{"formula": "AlSrGeH", "sg": "P3m1, #156", "xc": "r2SCAN", "calculated smallest direct gap [eV]": 1.58}
{"formula": "Mg2TeO5", "sg": "C2/c, #15", "xc": "r2SCAN+rVV10", "net magnetization [Bohr magnetons per atom]": 0.00}
{"formula": "V2O5", "sg": "C2/m", "case": "Ti on V's site", "xc": "r2SCAN+rVV10, against HSE06's band edges", "donor level below the CBM [eV]": 1.67, "acceptor charge transition level referenced to the VBM [eV]": 1.47, "distance of the deepest charge transition level from the closer band edge [eV]": 1.47, "defect-related photoluminescence (PL) peak energy [eV]": 0.75, "classical barrier for nonradiative carrier capture [eV]": 0.13}
{"formula": "Pt3Pd2La", "sg": "P6/mmm, #191", "xc": "LDA", "atomic volume [Å3/atom]": 17.7}
{"formula": "Zn2GeSe4", "sg": "I-4, #82", "xc": "the study of doping limits (r2SCAN, against HSE06's band edges)", "VBM-referenced Fermi energy at the hole-doping limit [eV]": 0.36, "depth of the n-type pinning level below the bottom of the conduction band [eV]": 0.23, "lower of the n-type and p-type doping limits [eV]": 0.23}
{"formula": "Nb3MnFe8", "sg": "R3m", "xc": "r2SCAN", "elongation of the equilibrium crystal shape": 1, "degree of flatness of the equilibrium particle shape": 1.01, "relative area of the most exposed facet family in the Wulff construction [%]": 27, "weighted surface energy of the Wulff shape [J/m²]": 2.61, "E_f of a 5 nm nanoparticle [eV atom⁻¹]": 0.215, "equilibrium crystal shape (ECS) sphericity Ψ": 0.98}
{"formula": "LiCuVO4", "sg": "Imma", "xc": "r2SCAN", "degree of flatness of the equilibrium particle shape": 1.55, "relative area of the most exposed facet family in the Wulff construction [%]": 42, "weighted surface energy of the Wulff shape [J/m²]": 0.718, "E_f of a 5 nm nanoparticle [eV atom⁻¹]": -1.966}
{"formula": "Hg2MgSe3", "sg": "Imm2, #44", "xc": "QSGW", "smallest direct gap from quasiparticle self-consistent GW [eV]": 1.49}
{"formula": "BeZnGe2N4", "sg": "I-4, #82", "case": "carbon interstitial", "xc": "r2SCAN", "ΔV on adding one C atom [Å³]": 13.5, "Δμ_tot of the cell upon incorporation of a single C atom [μ_B]": 0.00}
{"formula": "Ti6Co7Al16", "sg": "Fm-3m", "case": "(111) surface", "xc": "r2SCAN", "surface energy σ [J/m²]": 1.99}
{"formula": "BeZnO2 (0 1 0)", "sg": "Pna2_1, #33", "case": "slab: large", "xc": "the study of adsorption in HSE06 (starting from r2SCAN's structures)", "HSE06 ΔE_ads(H) [eV]": 1.09}
{"formula": "Sb2O2Te", "sg": "I4/mmm, #139", "xc": "r2SCAN+rVV10", "mass per unit volume [g/cc]": 7.27, "energy relative to the most stable decomposition products [meV per atom]": 175, "energy of cohesion [eV atom⁻¹]": 3.59, "electronic density of states at the Fermi level N(EF) [per eV per atom]": 0.06}
{"formula": "Cu2AlSe3", "sg": "Cc", "xc": "r2SCAN+rVV10", "atomic volume [Å3/atom]": 20.9}
{"formula": "Al7Cr (1 1 1)", "sg": "Fm-3m, #225", "xc": "r2SCAN", "surface energy σ [J/m²]": 1.00}
{"formula": "RuGe2", "sg": "Cmce", "xc": "r2SCAN", "mass per unit volume [g/cc]": 8.60, "energy relative to the most stable decomposition products [meV per atom]": 122, "energy of cohesion [eV atom⁻¹]": 4.83, "electronic density of states at the Fermi level N(EF) [per eV per atom]": 0.11}
{"formula": "Sn5Te7", "sg": "C2/m, #12", "case": "hydrogen interstitial", "xc": "r2SCAN+rVV10", "binding energy for single-H insertion [eV]": -0.42, "ΔV on adding one H atom [Å³]": 7.7, "Δμ_tot of the cell upon incorporation of a single H atom [μ_B]": 0.00}